First-principles data

| Compound | Space group | Case | Theory | Remark | Result |
|---|---|---|---|---|---|
| isolated In⁰–Pt⁰ atom pair | - | lowest electronic state found, relative to the separate atoms | scalar-relativistic PBE0 | not checked against measurements | V(r = 0.9 Å) 478.7 eV; V(r = 1 Å) 303.3 eV |
| bare W(110) | - | reaction Mo(NMe2)4 → Mo(NMe2)3* + NMe2* (Mo(NMe2)4 = tetrakis(dimethylamido)molybdenum) at a full inhibitor layer of (dimethylamino)trimethylsilane (bound by SiMe3(NMe2) → SiC5H14N* + ½ H2; 2.0 per nm²), 1.48 nm² cell, gas at 10 Pa | transition-state theory on rev-vdW-DF2//r2SCAN+rVV10 | not checked against measurements; the inhibitors move aside, over an unknown barrier; with estimated vibrations | log10 of the first-order rate constant for reaction of the adsorbed species, in s⁻¹, at 250 °C -14.7 |
| β-Si3N4 (0001) surface without adsorbates | - | N atom (bonded to 2 C, and to Si of the surface) of intact adsorbed pyridine, coverage 0.67 per nm² | r2SCAN ΔSCF on r2SCAN+rVV10 geometries | its lab check passed, but had no case like this; the surface is metastable, as it has a lower form | N 1s core-level binding energy (CLBE, from the surface's pre-adsorption vacuum level, aligned to one measured peak) 403.67 eV; N 1s core-level shift with respect to the substrate line 1.03 eV; initial-state contribution to the substrate-referenced nitrogen 1s binding-energy shift 0.72 eV; final-state relaxation term in BE(N 1s) − BE(substrate N 1s) 0.31 eV |
| the reaction Al(CH3)3* + RuF5* → Al(CH3)3F* + RuF4* on Ru(0001) | - | - | RPBE//rev-vdW-DF2 | a lower path, on which other bonds change too, may exist; no saddle, as the path falls straight to the products; further bonds break past the saddle | energy of the highest point on the proposed path relative to the reactants adsorbed separately 0.60 eV |
| a regular Zn-O bond near the interface of amorphous HfO2 on amorphous InGaZnO4 | - | 0.4 Å into the amorphous HfO2 from interface 1, total charge 0, reaction: among the atoms of Zn-O + HF, a step that breaks Ga-O, Ga-O, Zn-O, Zn-O, O-H, Hf-O and Hf-O and forms Zn-O, O-H and Hf-O | r2SCAN+rVV10 + transition-state theory with a kT/h prefactor | one path at one site in one model; a more direct path may be much lower; more than one step, with one saddle converged; not checked against measurements | lg(k_f/s⁻¹), ZPE-corrected, at 125 °C -9.8; lg(k_f/s⁻¹), ZPE-corrected, at 400 °C -0.3; log10 k_−1 (k_−1 in s⁻¹, reverse step, ZPE-corrected) at 125 °C -11.7; log10 k_−1 (k_−1 in s⁻¹, reverse step, ZPE-corrected) at 400 °C -1.4 |
| tetragonal (P42/nmc) ZrO2 with Yb on 18.8% of the cation sites and compensating vacancies on 4.69% of the O sites | - | stress-free, one quasi-random Zr26Yb6O61 cell | HSE06 on r2SCAN+rVV10 geometries | not checked against measurements; nearer to cubic than to tetragonal; 4f levels left out | calculated energy gap (counting any defect levels) 5.4 eV |
| gas-phase reaction Hf(CH3)2Cp2 + SiH(OSiH3)3 → HfH(CH3)Cp2 + Si(CH3)(OSiH3)3 | - | second reactant: a molecular model of a hydride; surface modeled: silica | transition-state theory with Eckart tunneling on r2SCAN-D4//ωB97X-D3(BJ) | not checked against measurements | log10 of the bimolecular rate constant in cm³/(molecule·s) at 100 °C (high-pressure limit) -27.8; log10 of the bimolecular rate constant in cm³/(molecule·s) at 200 °C (high-pressure limit) -25.6; log10 of the bimolecular rate constant in cm³/(molecule·s) at 300 °C (high-pressure limit) -24.2; log10 of the bimolecular rate constant in cm³/(molecule·s) at 400 °C (high-pressure limit) -23.2 |
| CH3N(C)CH2C* → CH3NC* + CH2C* on Al/Co-terminated CoAl(110) | - | - | rev-vdW-DF2 | not checked against measurements | reaction energy at infinite separation of the adsorbed species -0.17 eV |
| silicon (Si) | Fd-3m | substitutional C solute on the Si site at a coherent (111) twin boundary, charge 0, relative to its site in the bulk | PBEsol on rescaled r2SCAN geometries (VASP) | not checked against measurements | relative energy of the site with local hexagonal stacking at a distance of 1.2 Å from the middle of the fault 0.031 eV; E_site at d = 2.0 Å from the fault center (cubic layer) -0.005 eV; E_site at d = 5.1 Å from the fault center (cubic layer) -0.004 eV |
| adsorbate-free Rh(111) | - | surface Rh atom (bonded to 9 Rh, and to N of the adsorbate; 0.1 Å above the adsorbate-free surface's top heavy atom; one of 2 alike) beside intact adsorbed NH2, coverage 1.01 per nm² | RPBE ΔSCF on r2SCAN+rVV10 geometries | - | Rh 3d5/2 core-level binding energy (CLBE, Fermi-level reference, aligned to one measured peak) 307.13 eV; Rh 3d5/2 core-level shift with respect to the substrate line -0.09 eV |
| AbA BcB AbA polytype of 3-layer WS2 | - | sites lettered from the bottom, anions in capitals | LDA | not checked against measurements | site-averaged electrostatic potential difference φ_2 − φ_1 (layers indexed bottom to top) -65.4 mV; site-averaged electrostatic potential difference φ_3 − φ_2 (layers indexed bottom to top) 65.4 mV |
| the reaction Si2Cl6* → SiCl2SiCl3* + Cl* on Ni/Si-terminated NiSi(111) precovered with 2.6 Si per nm² | - | 1.16 nm² cell | harmonic transition-state theory on rev-vdW-DF2 | this method missed its lab check on clean surfaces' barriers | log₁₀ of the forward rate constant k_f (s⁻¹) at 200 °C 8.0; log₁₀ of the forward rate constant k_f (s⁻¹) at 300 °C 8.7; log₁₀ of the forward rate constant k_f (s⁻¹) at 400 °C 9.2; log₁₀(k_−1/s⁻¹), reverse step, per site with θ = 1 for each reacting adsorbate, T = 300 °C 0.4; log10 γ at 300 °C, γ = reaction probability per gas-surface collision -4.0 |
| bare amorphous InGaZnO4 substrate | - | surface Zn atom (bonded to 3 O, and to F of the adsorbate; 1.6 Å below the adsorbate-free surface's top heavy atom) beside reacted NF3 (split into NO (with O from the slab, on O), F (on In and Zn) and 2 × F (on Ga)), coverage 0.86 per nm² | HSE06 ΔSCF on r2SCAN+rVV10 geometries | its lab check passed, but had no case like this; one small patch, and a learned potential made the glass; other products may be lower | Zn 2p3/2 core-level shift with respect to the substrate line 0.99 eV |
| clean molybdenum (110) surface | - | MoCl5 adsorbed on a full inhibitor layer of hexanethiol (bound by HexSH → C6H13* + S* + ½ H2; 2.6 per nm²), less one molecule per cell,, 1.54 nm² cell, gas at 10 Pa | transition-state theory on rev-vdW-DF2//r2SCAN+rVV10 | not checked against measurements; its electronic state is in doubt; with estimated vibrations | log10 θ_mol,eq (fractional, non-reactive) at 400 °C 0.0 |
| O2 on amorphous SiO2 with 4.1 Si-CH3 groups/nm² | - | coverage 0.69 per nm², intact | rev-vdW-DF2//r2SCAN+rVV10 | not checked against measurements; one small patch, and a learned potential made the glass; at best metastable, as a reacted form is lower in r2SCAN+rVV10 | E_slab+ads − E_slab − E_ads,free -0.10 eV |
| W single atom + V_S(top) + V_S(bottom), same column, in free-standing 1H-MoS2 monolayer | - | - | HSE06+rVV10 on r2SCAN+rVV10 geometries | the same calculation in r2SCAN+rVV10 missed its lab check | adsorption energy at the most stable site, relative to the isolated atom (positive = bound) 5.42 eV; transition-state energy relative to the isolated atom, for passage through the sheet -2.66 eV; relative energy of the deepest site (zero: adatom on pristine sheet) -3.58 eV; relative energy of the pass-through transition state (zero: adatom on pristine sheet) -0.82 eV |
| gaseous AlF3(C2H4) | - | name: (ethylene)trifluoroaluminium | ωB97M-V//ωB97X-D3(BJ) | - | C 2p character of the orbital vacated on vertical ionization 72 %; F 2p character of the orbital vacated on vertical ionization 24 %; hole-orbital weight outside the occupied free-atom shells (vertical ionization) 5 %; root-mean-square orbital radius r_rms of the electron removed by vertical ionization 1.8 angstrom |
| aqueous-phase scission of the tin–oxygen bond in Sn(OH)3-OSn(OH)3 (a molecular model for SnO2) by the F⁻ ion | - | 2 further explicit waters, etchant at 1 mol/L, a path on which the metal first binds the new group | ωB97M-V/SMD//B3LYP-D4 | this method missed its lab check; the change with temperature is unreliable; the metal has fewer neighbors than in many solids, so may react far more easily than its film; the metal may hold too few waters; ωB97M-V's barriers on metals are below measured ones; forms with a further bridge, which can be much lower, were left out | effective activation Gibbs energy at 80 °C (maximum rise above the lowest preceding minimum, reactants included) 45.5 kJ/mol; log10 of the Eyring rate constant per bond (s⁻¹) at 80 °C and 1 M etchant 6.1 |
| gaseous MnF3⁺ | - | cation of: manganese trifluoride | ωB97M-V//ωB97X-D3(BJ) | - | ground-state spin multiplicity (2S + 1) 4 |
| isolated Cl⁰–Cr⁰ atom pair | - | lowest electronic state found | scalar-relativistic r2SCAN | - | energy of the highest occupied orbital at an internuclear distance of 0.2 Å -5.64 eV; energy of the highest occupied orbital at an internuclear distance of 0.25 Å -4.08 eV; energy of the highest occupied orbital at an internuclear distance of 0.3 Å -3.57 eV; energy of the highest occupied orbital at an internuclear distance of 0.35 Å -3.93 eV; energy of the highest occupied orbital at an internuclear distance of 0.4 Å -4.50 eV; energy of the highest occupied orbital at an internuclear distance of 0.45 Å -3.22 eV |
| gallium nitride (GaN) | - | fluorine–magnesium defect pair (F_i–Mg_Ga), charge -2, atom: N with 3 Ga at 1.87 to 1.94 Å and 1 Mg at 2.11 Å, 2.1 Å from the defect | PBEsol ΔSCF on r2SCAN geometries | such values missed their lab check | ΔBE(N 1s) vs. defect-free bulk -1.76 eV |
| Nb-substituted 2H-WSe2 (P63/mmc, 3.12% of W replaced, N_Nb = 5.0×10²⁰ cm⁻³) | - | bulk layered crystal, periodic array of neutral dopants, at the undoped r2SCAN+rVV10 lattice, no spin-orbit coupling | LAK on r2SCAN+rVV10 geometries | the same calculation in HSE06 missed its lab check | hole optical mass from rigid-band filling of the pure host to the same carrier concentration 0.837 mₑ; unscreened plasma energy of the undoped host in the rigid-band approximation at the same hole concentration 0.911 eV |
| dissociation of Mo(C2H4)⁻ into Mo⁻ and C2H4 in the gas phase | - | - | ωB97M-V//ωB97X-D3(BJ) | not checked against measurements; a ground state's spin is unsure; spin-contaminated | dissociation energy at 0 K 0.65 eV |
| gaseous NiI⁺ | - | triplet, cation of: nickel monoiodide | ωB97X-D3(BJ) | a ground state's spin is unsure | Hirshfeld charge of the nickel atom 0.65 e; Hirshfeld charge of the iodine atom 0.35 e; Hirshfeld spin density on Ni 1.28; Hirshfeld spin density on I 0.72 |